Calculated properties

compound	case	functional	remark	log10 of the reaction rate per free site in s⁻¹ from the gas phase at 1 Torr and 25 °C	log10 of the reaction rate per free site in s⁻¹ from the gas phase at 1 Torr and 250 °C	log10 of the reaction rate per free site in s⁻¹ from the gas phase at 1 Torr and 600 °C	base-10 logarithm of the first-order rate constant in s⁻¹ for reaction of the adsorbed reactant at 25 °C	base-10 logarithm of the first-order rate constant in s⁻¹ for reaction of the adsorbed reactant at 250 °C	base-10 logarithm of the first-order rate constant in s⁻¹ for reaction of the adsorbed reactant at 600 °C
single-silanol-terminated (101) surface of α-cristobalite SiO2 with a hydroxyl density of 4.9 nm⁻²	etch step (*NH)SiF2(CH3) + HF(g) → *NH2 + SiF3(CH3)(g) (HF breaking the last Si-N back bond), 1.63 nm² cell	transition-state theory on HSE06-D3(BJ)//r²SCAN+rVV10 with a ωB97M-V cluster correction	r2SCAN+rVV10 missed its lab check on barriers	-0.4	0.6	1.1	3.2	7.0	9.0